Task: estimate the r2SCAN result for Sn₄Ge₄TeSSe₆ (space group Pm).
Answer: mean interatomic distance between sulfur and its 6 nearest neighbouring atoms 2.985 Å and mean interatomic distance between tellurium and its 6 nearest neighbouring atoms 3.067 Å

Task: estimate the HSE06 result for Pb3SeSTe (space group C2/c).
Answer: mean interatomic distance between sulfur and its 6 nearest neighbouring atoms 3.045 Å and mean interatomic distance between selenium and its 6 nearest neighbouring atoms 3.108 Å

Q: What does HSE06 give for BaPb<sub>4</sub>Te<sub>2</sub>S<sub>3</sub> (space group Imm2, no. 44)?
A: The mean interatomic distance between sulfur and its 6 nearest neighbouring atoms is 3.108 Å.

Q: What does r2SCAN give for Pb6Sn2TeS3Se4 (space group Cm)?
A: The mean interatomic distance between sulfur and its 6 nearest neighbouring atoms is 3.017 Å and the mean interatomic distance between tellurium and its 6 nearest neighbouring atoms is 3.173 Å.

Q: What does r2SCAN give for Y<sub>4</sub>BSe<sub>2</sub>S (space group Cmmm, no. 65)?
A: The mean interatomic distance between sulfur and its 6 nearest neighbouring atoms is 2.990 Å.

Task: estimate the r2SCAN result for Sn<sub>6</sub>Se<sub>3</sub>S<sub>2</sub> (space group C2/m, no. 12).
Answer: mean interatomic distance between sulfur and its 6 nearest neighbouring atoms 2.950 Å and mean interatomic distance between selenium and its 6 nearest neighbouring atoms 2.995 Å

Q: What does r2SCAN give for Pb<sub>6</sub>Sn<sub>2</sub>Te<sub>3</sub>S<sub>5</sub> (space group Cm, no. 8)?
A: The mean interatomic distance between sulfur and its 6 nearest neighbouring atoms is 3.069 Å and the mean interatomic distance between tellurium and its 6 nearest neighbouring atoms is 3.250 Å.

Q: What does r2SCAN give for La<sub>4</sub>AlSbSeS (space group P-1, no. 2)?
A: The mean interatomic distance between sulfur and its 6 nearest neighbouring atoms is 3.061 Å.

Q: What does HSE06 give for Pb<sub>5</sub>SnSe<sub>5</sub>S (space group Pm, no. 6)?
A: The mean interatomic distance between sulfur and its 6 nearest neighbouring atoms is 3.017 Å and the mean interatomic distance between selenium and its 6 nearest neighbouring atoms is 3.073 Å.